β-InSe (P63/mmc), sheet, 3 layers | PET-MAD-S 1.6+D3(BJ) (machine-learned potential) | cleavage energy: 0.30 J/m2
InGaSe3 (R3m), sheet, 2 layers | r2SCAN+rVV10 | cleavage energy: 0.37 J/m2
ordered SnS1.5Se0.5 (Pm), ultrathin sheet, number of layers: 3 | PET-OMat-S+D3(BJ) (machine-learned potential) | cleavage energy: 0.34 J/m2
RuOCl2 (Immm), sheet, 3 layers | PBE+D3(BJ) (remark: doubtful) | cleavage energy: 0.11 J/m2